First-principles data

We ran DFT-PBEsol on GaNiPtHf [P-6m2] and found that its electronic density of states near the Fermi level (within about 0.2 eV) is 0.513 states/eV per atom, its Hill-averaged shear modulus G<sub>H</sub> is 69.54 GPa, its Hill-averaged Young's modulus is 185.6 GPa, its c<sub>11</sub> is 279.9 GPa, its c<sub>12</sub> is 155.8 GPa and its c<sub>13</sub> is 122.3 GPa.
When CoIrRuNb [Pmmm] ((001) plane strained biaxially by +1.6%, remaining dimensions unchanged) is calculated with rMS-RPBEl, the electronic density of states near the Fermi level (within about 0.2 eV) is 0.784 states/eV per atom, the average v<sub>F</sub> is 4.096 10⁵ m/s, the E<sub>strain</sub> is 13.45 meV/atom and the half-trace of the in-plane stress tensor (compression negative) is 9.818 GPa.
When TaScC<sub>2</sub> [R3m] is calculated with OFR2, the electronic density of states near the Fermi level (within about 0.2 eV) is 0.303 states/eV per atom and the average v<sub>F</sub> is 2.256 10⁵ m/s.
We ran DFT-PBEsol on MoRu<sub>4</sub>Nb<sub>3</sub> [P4/mmm] (at the lattice parameters of Nb<sub>3</sub>W<sub>4</sub>Mo) and found that its electronic density of states near the Fermi level (within about 0.2 eV) is 1.629 states/eV per atom.
We ran vdW-DF on IrPdSi2 [Pmn21] and found that its electronic density of states near the Fermi level (within about 0.2 eV) is 0.191 states/eV per atom.
When Co<sub>3</sub>Ni [Pmmm] is calculated with r2SCAN+rVV10, the electronic density of states near the Fermi level (within about 0.2 eV) is 0.910 states/eV per atom, the average v<sub>F</sub> is 3.391 10⁵ m/s, the spin polarisation of the electronic states near the Fermi level is -72.12 % and the largest local magnetic moment (spin contribution) is 1.978 μ_B.
When AlB2-type HfB<sub>2</sub> (ε = +2% along [1-100], all other strain components zero) is calculated with DFT-PBEsol, the electronic density of states near the Fermi level (within about 0.2 eV) is 0.098 states/eV per atom, the E<sub>strain</sub> is 7.246 meV/atom and the uniaxial normal stress (compression negative) is 11.64 GPa.
When In3AlNSb3 [Amm2] (+1.5% shear strain between [010] and [001]) is calculated with DFT-PBEsol, the electronic density of states near the Fermi level (within about 0.2 eV) is 0.260 states/eV per atom, the E<sub>strain</sub> is 0.397 meV/atom and the shear stress τ is 0.310 GPa.
We ran DFT (LDA) on YHfCu2 [P4/mmm] (on the lattice of YHfZn2) and found that its electronic density of states near the Fermi level (within about 0.2 eV) is 1.207 states/eV per atom and its average v<sub>F</sub> is 2.408 10⁵ m/s.
When Cd<sub>2</sub>Pt<sub>3</sub> [P-3m1] is calculated with DFT-r2SCAN, the electronic density of states near the Fermi level (within about 0.2 eV) is 0.540 states/eV per atom, the Drude ħω_p (rms average over x, y and z) is 6.351 eV, the intraband plasma frequency ω<sub>p</sub> (E ∥ ab) is 6.762 eV, the c-axis Drude plasma frequency is 5.435 eV, the ρ × λ (directional average) is 8.953 10⁻¹⁶ Ω m² and the resistivity–mean free path product in the basal plane is 7.351 10⁻¹⁶ Ω m².
We ran r2SCAN+rVV10 on NiCo5 [P2/m] and found that its electronic density of states near the Fermi level (within about 0.2 eV) is 0.891 states/eV per atom, its spin polarisation of the electronic states near the Fermi level is -71.02 % and its largest local magnetic moment (spin contribution) is 1.971 μ_B.
We ran DFT-HSE06 on MoTi<sub>5</sub> [Cmmm] and found that its electronic density of states near the Fermi level (within about 0.2 eV) is 0.687 states/eV per atom.
When CoRhFeSi [F-43m] (ε_[001] = -1%, uniaxial) is calculated with DFT-r2SCAN, the electronic density of states near the Fermi level (within about 0.2 eV) is 0.632 states/eV per atom, the average v<sub>F</sub> is 3.623 10⁵ m/s, the spin polarisation of the electronic states near the Fermi level is -50.99 %, the largest local magnetic moment (spin contribution) is 3.259 μ_B, the E<sub>strain</sub> is 0.459 meV/atom and the uniaxial normal stress (compression negative) is -1.372 GPa.
We ran DFT (LDA) on BaAgO2 [Cmcm] and found that its electronic density of states near the Fermi level (within about 0.2 eV) is 0.814 states/eV per atom.
We ran r2SCAN+SOC on PtRuMoW [Pmmm] and found that its electronic density of states near the Fermi level (within about 0.2 eV) is 0.540 states/eV per atom and its average v<sub>F</sub> is 5.927 10⁵ m/s.
When HfRu<sub>2</sub>Ge<sub>2</sub> [I4/mmm] is calculated with mBEEF, the electronic density of states near the Fermi level (within about 0.2 eV) is 0.297 states/eV per atom.